Task: estimate the r²SCAN result for a gallium–oxygen defect pair (Ga_{As}–O_{As}) in GaAs (charge +1, atom: As with 4 Ga at 2.48 to 2.58 Å, 3.6 Å from the defect) (remark: the ground state's spin is unsure).
Answer: QTAIM atomic charge of As in the ground state -0.63 e and Δq_Bader(As) relative to the pristine bulk 0.04 e